Computed values

We ran DD-r2SCANH+SOC on GaNbO4 in C2/m, monoclinic (+3% isotropic strain within the (010) plane) and found that its theoretical bandgap energy is 6.25 eV.
When LiSr2AgO4 in P4/mmm, tetragonal is calculated with HSE03+SOC, the theoretical bandgap energy is 2.10 eV.
When Cs2AuCl in R-3m, rhombohedral is calculated with B1WC, the theoretical bandgap energy is 3.70 eV.
When Ge2BO3Br in P321, trigonal is calculated with DFT-r2SCAN, the theoretical bandgap energy is 3.29 eV.
We ran BEEF-vdW on Cd5Hg3Se4Te4 in R3m and found that its theoretical bandgap energy is 0.00 eV.
We ran DFT-HSE06 on Mg3CdS4 in P-43m, cubic (-1.5% strain applied along the [001] axis) and found that its theoretical bandgap energy is 3.73 eV.
We ran HSE03 on Rh2In3 in P-3m1, trigonal and found that its theoretical bandgap energy is 0.00 eV.
When Al6AsPS4 in C2/m is calculated with DFT-HSE06, the theoretical bandgap energy is 0.00 eV.
We ran DFT-HSE06 on ε-Bi2O3 in Pccn, orthorhombic (-1.5% isotropic strain within the (100) plane) and found that its theoretical bandgap energy is 3.09 eV. Measurements on unstrained Bi2O3 (α, monoclinic, P21/c) find a band gap of 2.85 eV.
We ran evGW0@r2SCAN on TaSbV2O10 in Amm2, orthorhombic and found that its theoretical bandgap energy is 3.78 eV.
We ran DFT-HSE06 on Ca5B3O9F in Cm, monoclinic (-0.75% strain applied along the [010] axis) and found that its theoretical bandgap energy is 6.06 eV.
When InSH in P-6m2, hexagonal (in the unit cell of ScSH) is calculated with DFT-HSE06, the theoretical bandgap energy is 0.00 eV.
When Al6P5As in Pmm2, orthorhombic is calculated with DD-RSH-CAM, the theoretical bandgap energy is 2.16 eV.
We ran evGW0@r2SCAN on BaAg2GeSSe3 in P1, triclinic (-2% strain applied along the [100] axis) and found that its theoretical bandgap energy is 1.35 eV.
We ran DFT-HSE06 on RbNaO in R-3m, rhombohedral and found that its theoretical bandgap energy is 1.49 eV.
We ran DFT-HSE06 on NbVAu2 in P4/mmm, tetragonal and found that its theoretical bandgap energy is 0.00 eV.